## polar o-ZrO2 with 3.12% of the cations replaced by Pb and 1.56% of the O sites left vacant as compensation, at zero stress, single quasirandom Zr31PbO63 supercell without domain walls, tensor axes: 1 long axis, 3 along P (P = 0 in fluorite)
r²SCAN results
remark: not checked against measurements
piezoelectric modulus d33: -1.5 pm/V
piezoelectric modulus d31: -3.9 pm/V
piezoelectric modulus d32: -3.8 pm/V
piezoelectric modulus d15: -3.9 pm/V
piezoelectric modulus d24: 8.6 pm/V
d33,f (clamped film, along c): -3.75 pm/V